Calculated properties

silver palladium oxide (Ag2PdO2) (Immm), (100) facet, 9.2 Å thin film / LDA / work function φ: 5.3 eV
AuAgAl intermetallic (R3m), (11-20) facet, 5.9 Å thin film / r2SCAN+rVV10 / work function φ: 4.4 eV
titanium tantalum carbide (TiTaC) (Imma), (110) facet, 6.5 Å thin film / r2SCAN / work function φ: 4.0 eV
LaNiC2, (010) film, about 9 Å thick (on the ordered crystal's own axes), with Si for the outermost C / PBE / work function φ: 4.2 eV
Ga2SbBi (110) (I-42d), 6.7 Å thin film / PBE / work function φ: 4.4 eV
ZrTiCS (11-20) (R3m), 6.7 Å thin film / RPBE / work function φ: 3.3 eV
ZrNbCN (11-20) (P3m1), 7.8 Å thin film / PBEsol / work function φ: 3.7 eV
iron monoaluminide (110) (Pm-3m), 6.0 Å thin film / PBEsol / work function φ: 4.8 eV
CoNiCu intermetallic (I4mm), (110) facet, 8.7 Å thin film / PBEsol / work function φ: 4.8 eV
WMoGe2Si2 (110) (P4mm), 9.3 Å thin film / PBEsol / work function φ: 4.3 eV
MoSi3C4 (11-20) (P3m1), 7.8 Å thin film / vdW-DF-C09 / work function φ: 4.8 eV
BaSrBi (Imm2), (100) surface, 10.3 Å film / PBE+D3 / work function φ: 2.3 eV
SbVTe2Se2, 2D sheet / PBEsol / work function φ: 5.0 eV
bismuth selenide (Bi2Se) (P-3m1), (10-10) facet, 10.8 Å thin film / r2SCAN+D3(BJ)-ATM / work function φ: 4.2 eV
TiWSi4 (F222), (110) surface, 8.2 Å film / PW91 / work function φ: 4.3 eV
TiSnS2Se2 (Pm), sheet, 1 layer / PBE+rVV10L (remark: doubtful) / work function φ: 5.7 eV
Nb3MoCo2 intermetallic (Fmm2), (110) facet, 4.2 Å thin film / PBEsol / work function φ: 4.2 eV
rock-salt titanium mononitride (001) (Fm-3m), 8.4 Å thin film / LDA / work function φ: 3.1 eV [measured: TiN (Fm-3m): work function = 4.6 eV]
IrNiSi2 (Pmn21), (100) surface, 5.2 Å film / r2SCAN / work function φ: 4.9 eV
CuAl3 intermetallic (R-3m), (010) facet, 4.2 Å thin film / PBEsol / work function φ: 4.5 eV
CoFe intermetallic (R-3m), (11-20) facet, 8.9 Å thin film / PBE / work function φ: 4.2 eV
AlCu intermetallic (P4/mmm), (110) facet, 7.9 Å thin film / PBE / work function φ: 4.4 eV
Ta2Nb2SSe7 (Cm), 2D sheet, layer number N = 1 / PBE+D3(BJ) (remark: doubtful) / work function φ: 4.8 eV
Ni2In3 (P-3m1), (10-10) surface, 7.5 Å film / PBEsol / work function φ: 4.4 eV